Q: What does r²SCAN+D3(BJ) give for RaAl2Br6 (R3)?
A: The density is 3.798 g/cm³, the ⟨d_NN⟩ is 2.473 Å, the length of lattice vector a is 7.113 Å, the c-axis lattice parameter is 22.73 Å and the avg. NN distance at the Al site (4 neighbors) is 2.408 Å.

Q: What does PBEsol give for Ga3Sn (Pm-3m)?
A: The density is 6.746 g/cm³, the ⟨d_NN⟩ is 3.056 Å, the length of lattice vector a is 4.322 Å and the avg. NN distance at the Ga site (12 neighbors) is 3.056 Å.

Task: estimate the HSE06 result for CaSn2Pb2S5 (Imm2).
Answer: density 5.596 g/cm³, ⟨d_NN⟩ 2.864 Å, length of lattice vector a 4.136 Å, unit-cell parameter b 5.864 Å, c-axis lattice parameter 20.85 Å and mean Pb–neighbor distance (6 nearest neighbors) 2.965 Å

Task: estimate the r2SCAN result for Nb2Ti2CN (Pm).
Answer: density 6.431 g/cm³, ⟨d_NN⟩ 2.116 Å, length of lattice vector a 4.940 Å, unit-cell parameter b 3.085 Å, c-axis lattice parameter 5.210 Å and cell angle beta (conventional cell) 90.24 degrees

Q: What does r2SCAN give for Cu2Pt (Fd-3m)?
A: The density is 14.15 g/cm³, the ⟨d_NN⟩ is 2.510 Å, the length of lattice vector a is 6.712 Å and the avg. NN distance at the Pt site (16 neighbors) is 2.814 Å.

Q: What does PBEsol give for CsCl-type AlPt?
A: The density is 12.87 g/cm³, the ⟨d_NN⟩ is 2.650 Å, the length of lattice vector a is 3.060 Å and the avg. NN distance at the Al site (8 neighbors) is 2.650 Å.
Measurements on AlPt (P213) find a density of 12.8 g/cm³ (X-ray).

Task: estimate the HSE06 result for Lu2Hf2O7 (C2/m).
Answer: density 7.843 g/cm³, ⟨d_NN⟩ 2.004 Å, length of lattice vector a 6.793 Å, unit-cell parameter b 9.386 Å, c-axis lattice parameter 5.526 Å and cell angle beta (conventional cell) 100.2 degrees
Experiment gives Lu2Hf2O7 (disordered fluorite, Fm-3m) a density of 9.4 g/cm³ (approximate value).

Q: What does r2SCAN give for AuIn3As2Te2 (P-4m2)?
A: The density is 6.354 g/cm³, the ⟨d_NN⟩ is 2.686 Å, the length of lattice vector a is 4.423 Å, the c-axis lattice parameter is 12.64 Å and the avg. NN distance at the Au site (4 neighbors) is 2.723 Å.

Task: estimate the PBEsol result for CaSb2 (Cmcm).
Answer: density 5.785 g/cm³, ⟨d_NN⟩ 3.111 Å, length of lattice vector a 4.607 Å, unit-cell parameter b 16.58 Å, c-axis lattice parameter 4.263 Å and avg. NN distance at the Sb site (2 neighbors) 3.062 Å

Task: estimate the r2SCAN result for GaAl3As4 (Cm).
Answer: density 4.089 g/cm³, ⟨d_NN⟩ 2.454 Å, length of lattice vector a 14.89 Å, unit-cell parameter b 4.006 Å, c-axis lattice parameter 6.929 Å and cell angle beta (conventional cell) 117.7 degrees

Q: What does r²SCAN+D3(BJ) give for V2HfWS8 (Pmm2)?
A: The density is 5.352 g/cm³, the ⟨d_NN⟩ is 2.393 Å, the length of lattice vector a is 3.256 Å, the unit-cell parameter b is 12.12 Å, the c-axis lattice parameter is 5.668 Å and the avg. NN distance at the Hf site (6 neighbors) is 2.491 Å.

Task: estimate the r2SCAN result for CaBi2S2O2 (Cm).
Answer: density 5.464 g/cm³, ⟨d_NN⟩ 2.332 Å, length of lattice vector a 12.47 Å, unit-cell parameter b 3.739 Å, c-axis lattice parameter 7.698 Å and cell angle beta (conventional cell) 110.2 degrees

Task: estimate the r2SCAN result for Ag4SiGeSe6 (Cm).
Answer: density 5.517 g/cm³, ⟨d_NN⟩ 2.416 Å, length of lattice vector a 7.403 Å, unit-cell parameter b 12.21 Å, c-axis lattice parameter 7.406 Å and cell angle beta (conventional cell) 115.2 degrees

Task: estimate the r2SCAN result for Al3GaS6 (P1).
Answer: density 2.599 g/cm³, ⟨d_NN⟩ 2.227 Å, length of lattice vector a 6.464 Å, unit-cell parameter b 6.494 Å, c-axis lattice parameter 7.050 Å and mean Ga–neighbor distance (4 nearest neighbors) 2.293 Å

Q: What does PBEsol give for YNiSi (P-6m2)?
A: The density is 5.627 g/cm³, the ⟨d_NN⟩ is 2.543 Å, the length of lattice vector a is 4.038 Å, the c-axis lattice parameter is 3.671 Å and the avg. NN distance at the Ni site (3 neighbors) is 2.331 Å.

Q: What does r2SCAN give for LaPtSi2 (R-3m)?
A: The density is 8.164 g/cm³, the ⟨d_NN⟩ is 2.635 Å, the length of lattice vector a is 4.109 Å, the c-axis lattice parameter is 16.28 Å and the avg. NN distance at the Pt site (6 neighbors) is 2.484 Å.

Task: estimate the r2SCAN result for HfNi5Al4 (P4/mmm).
Answer: density 7.694 g/cm³, ⟨d_NN⟩ 2.502 Å, length of lattice vector a 2.907 Å, c-axis lattice parameter 14.80 Å and avg. NN distance at the Hf site (14 neighbors) 2.855 Å

Q: What does r2SCAN give for cubic InN (biaxial ε_∥ = -1.2%, (001) plane)?
A: The density is 6.886 g/cm³, the ⟨d_NN⟩ is 2.161 Å, the shortest bond length from N to its first coordination sphere is 2.161 Å, the longest center-to-vertex distance in the N coordination polyhedron is 2.161 Å and the strain along the (001) plane normal is 1.586 %.
Experimentally, unstrained InN (cubic, F-43m) has a density of 6.97 g/cm³ (X-ray).

Task: estimate the r²SCAN+rVV10 result for HfMoTe4 (P2).
Answer: density 7.765 g/cm³, ⟨d_NN⟩ 2.773 Å and mean Hf–neighbor distance (6 nearest neighbors) 2.857 Å

Q: What does HSE06 give for RbCrTeS (Cm)?
A: The density is 4.641 g/cm³, the ⟨d_NN⟩ is 2.744 Å, the length of lattice vector a is 6.798 Å, the unit-cell parameter b is 11.75 Å, the c-axis lattice parameter is 8.328 Å and the cell angle beta (conventional cell) is 106.5 degrees.

Task: estimate the r2SCAN result for La6P4SeS (C2/m).
Answer: density 5.346 g/cm³, ⟨d_NN⟩ 2.983 Å, length of lattice vector a 22.25 Å, unit-cell parameter b 4.273 Å, c-axis lattice parameter 7.405 Å and cell angle beta (conventional cell) 109.4 degrees

Q: What does r2SCAN give for Hf3Pt3Ge2C (I-4m2)?
A: The density is 12.86 g/cm³, the ⟨d_NN⟩ is 2.585 Å, the length of lattice vector a is 4.342 Å, the c-axis lattice parameter is 17.50 Å and the avg. 1NN shell distance (Hf site) is 2.818 Å.

Task: estimate the r2SCAN result for CsLiZnTe2 (P3m1).
Answer: density 4.664 g/cm³, ⟨d_NN⟩ 2.900 Å, length of lattice vector a 4.569 Å, c-axis lattice parameter 9.066 Å and avg. NN distance at the Cs site (9 neighbors) 3.966 Å

Task: estimate the r2SCAN result for Pd2PtTe3Se3 (R3).
Answer: density 8.316 g/cm³, ⟨d_NN⟩ 2.609 Å, length of lattice vector a 6.789 Å, c-axis lattice parameter 15.42 Å, mean Pd–neighbor distance (6 nearest neighbors) 2.632 Å and mean Pt–neighbor distance (6 nearest neighbors) 2.617 Å